zinc-blende Si$_{0.5}$Ge$_{0.5}$, point defect $\mathrm{Cr_{i}}$, an ordered alloy, charge +1, spin 5/2, about Td symmetry, nucleus: Ge with 4 Si at 2.40 to 2.46 Å and 1 Cr at 2.82 Å, 2.82 Å from the atom with the most spin, mean of 6 alike by HSE06 => net spin within the atom's Voronoi cell 0.047 electrons, s-orbital spin population in the atom's PAW sphere 0.001 electrons, integrated p spin density inside the atomic PAW sphere 0.010 electrons, atomic d spin population ρ$_d$ (PAW sphere) 0.004 electrons
monoclinic ZrO2 (P21/c), Y on Zr's site, charge +1, spin 1, about C1 symmetry, nucleus: Y with 7 O at 2.17 to 2.37 Å, part of the defect, 2.37 Å from the atom with the most spin by DD-PBE0 on HSE06 geometries (remark: a lower, rearranged state exists) => net spin within the atom's Voronoi cell -0.006 electrons
germanium, point defect $\mathrm{Cu_{Ge}}$, at the measured lattice, charge -1, spin 1, about C3v symmetry, nucleus: Ge with 4 Ge at 2.45 to 2.46 Å, 6.15 Å from the atom with the most spin, mean of 6 alike by PBEsol on HSE06 geometries (remark: the ground state is unsure; probably depends on the cell's size; sensitive to the k-mesh) => net spin within the atom's Voronoi cell 0.030 electrons
silicon, nearest-neighbor $\mathrm{Au_{Si}}$–$\mathrm{Li_{i}}$ pair, charge +1, spin 3/2, about C3v symmetry, nucleus: Si with 4 Si at 2.34 to 2.40 Å and 1 Li at 2.45 Å, 4.02 Å from the atom with the most spin, mean of 3 alike by PBEsol on HSE06 geometries (remark: the ground state is unsure) => net spin within the atom's Voronoi cell 0.043 electrons
HfZrO4 (Pc), W on Hf's site next to interstitial O, polar orthorhombic phase, Hf and Zr in alternate (001) planes, charge -1, spin 1/2, about C1 symmetry, nucleus: Hf with 7 O at 2.07 to 2.26 Å, 3.6 Å from the atom with the most spin by PBEsol on HSE06 geometries => net spin within the atom's Voronoi cell 0.008 electrons
A-type lanthanum oxide, nearest-neighbor $\mathrm{F_{O}}$–$\mathrm{Si_{La}}$ pair, charge +1, spin 1/2, on the O site with 6 La at a mean 2.73 Å, about C1 symmetry, nucleus: Si with 4 O at 1.65 to 1.68 Å, part of the defect, 3.97 Å from the atom with the most spin by r²SCAN on HSE06 geometries (remark: this charge is never the stable one; the cell is far too small for this state) => net spin within the atom's Voronoi cell 0.003 electrons
4H-silicon carbide, chlorine substitutional on carbon complexed with a vanadium substitutional on silicon, 4H polytype, charge +3, spin 1/2, on the quasi-cubic site of C and the quasi-cubic site of Si, about Cs symmetry, nucleus: V with 4 C at 1.88 to 2.22 Å, 1 Cl at 2.47 Å and 3 Si at 2.57 to 2.62 Å, part of the defect and with the most spin by r²SCAN on HSE06 geometries => net spin within the atom's Voronoi cell 0.922 electrons
gallium phosphide, point defect $\mathrm{Hg_{Ga}}$, charge 0, spin 1/2, about Cs symmetry, nucleus: Hg with 4 P at 2.47 to 2.54 Å, part of the defect, 2.54 Å from the atom with the most spin by PBEsol on HSE06 geometries (remark: probably depends on the cell's size; sensitive to the k-mesh) => net spin within the atom's Voronoi cell 0.037 electrons